Within DFT-r2SCAN, the metal atom (of those within 4 Å) whose 1s level changes most at interstitial H (charge +1) in amorphous In2O3 (a-In2O3) (remark: such values missed their lab check, which had only other elements; a learned potential made the glass; some sites aren't minima in HSE06; some sites include a lasting rearrangement of the glass) is found to have a size of the quadrupole coupling C_Q of ¹¹⁵In (mean over 29 sites where that is In) of 209 MHz, a size of the quadrupole coupling C_Q of ¹¹⁵In (lowest of 29 sites where that is In) of 81 MHz, a size of the quadrupole coupling C_Q of ¹¹⁵In (highest of 29 sites where that is In) of 311 MHz, a scatter (1σ) of the size of the quadrupole coupling C_Q of ¹¹⁵In (over 29 sites where that is In) of 55 MHz, a size of the quadrupole coupling C_Q of ¹¹⁵In (mean over the 13 sites where it's bonded to 5 O) of 224 MHz and a size of the quadrupole coupling C_Q of ¹¹⁵In (mean over the 14 sites where it's bonded to 6 O) of 192 MHz.

A metal with a share of the trapped electrons at an O vacancy holding one H (charge -1; with two electrons trapped on metals) in amorphous In-Ga-Zn oxide (In:Ga:Zn = 2:1:1) was studied in DFT-r2SCAN (remark: such values missed their lab check, which had only other elements; a learned potential made the glass; most sites may ionize in a larger cell; some sites aren't minima in HSE06; some sites include a lasting rearrangement of the glass; most sites are probably less stable than at charge +1), where its size of the quadrupole coupling C_Q of ¹¹⁵In (mean over 33 sites where that is In) equals 262 MHz, its size of the quadrupole coupling C_Q of ¹¹⁵In (lowest of 33 sites where that is In) equals 152 MHz, its size of the quadrupole coupling C_Q of ¹¹⁵In (highest of 33 sites where that is In) equals 376 MHz, its scatter (1σ) of the size of the quadrupole coupling C_Q of ¹¹⁵In (over 33 sites where that is In) equals 63 MHz, its size of the quadrupole coupling C_Q of ¹¹⁵In (mean over the 8 sites where it's bonded to 3 O) equals 251 MHz and its size of the quadrupole coupling C_Q of ¹¹⁵In (mean over the 14 sites where it's bonded to 4 O) equals 277 MHz.